crystal & system & method & remark & result \\
\hline
O-O dimer formed by self-trapped holes (peroxide, defect charge +2) in a-Ga2O3 & within a few Å of a VBM O site, initial bonds: O–Ga 1.80 Å, O–Ga 1.87 Å, O–Ga 2.13 Å & DD-PBE0 & a learned potential made the glass; not checked against measurements, and a related check on crystals missed; a single hole may be bound too weakly; one site in one model & effective electron–electron correlation energy U -1.22 eV \\
aqueous [Cu(C7H4O3)(H2O)4] & octahedral, doublet, ligand bound by 1 carboxyl O and 1 phenolic O; ligand, in any protonation state: salicylate & ωB97M-V/SMD//B3LYP-D4 with no outer waters & - & Cu charge in Knizia's intrinsic atomic orbital scheme 1.40 e; intrinsic atomic orbital charge on the salicylate ligand -1.63 e; average H2O ligand charge (IAO) 0.06 e; highest IAO charge on any H atom 0.435 e; spin population ρs(Cu) 0.74 \\
gaseous RuOF3 & name: trifluorooxoruthenium & r²SCAN-D4//ωB97X-D3(BJ) & not checked against measurements; a ground state's spin is unsure & AEA 3.00 eV; VDE of the anion 3.24 eV \\
gaseous Hf(SiCl2F)F3 & - & ωB97X-D3(BJ) & - & permanent electric dipole moment (μ) 0.72 D \\
cation-codoped polar orthorhombic HfO2 containing Lu (12.5% of cation sites) and Nb (12.5% of cation sites) & at zero stress, single quasirandom Hf24Lu4Nb4O64 supercell without domain walls, tensor axes: 1 long axis, 3 along P (P = 0 in fluorite) & DFT (r2SCAN) & not checked against measurements & d33 -1.6 pm/V; d31 -5.8 pm/V; d32 -2.0 pm/V; d15 -4.4 pm/V; d24 8.2 pm/V; film piezoelectric modulus d33,f under substrate clamping, along c -3.65 pm/V \\
baddeleyite-type HfO2 & N_i–H_i center, total magnetic moment 1 μB for q = +3 and 0 μB for q = +2, metastable configuration at q = +2 & DFT (r2SCAN) & the pair isn't bound at some charges; other motions may carry the capture; from an extrapolated curve; such barriers missed their lab check, and real ones can be far lower & electron capture barrier from Marcus theory (initial charge state +3) 0.42 eV \\
gas-phase reaction MoF6 → MoF5 + F & - & CCSD(T)//PBE0-D3(BJ) & - & 298 K enthalpy of reaction 351.7 kJ mol⁻¹ \\
otherwise clean Si(001)-(2×1) with a Ge top layer & reaction C2H5* → H* + C2H4(g) (β-hydride elimination; the group's β H atom goes to a surface Ge atom that is two bonds from its site) at the two atoms of one dimer (Ge-C2H5 and Ge-H), surface supercell of 2.36 nm² & RPBE//r²SCAN+rVV10 & not checked against measurements; a state with two lone dangling bonds may have a lower, spin-polarized form & ΔE_rxn (adsorbed products, before desorption) 1.35 eV \\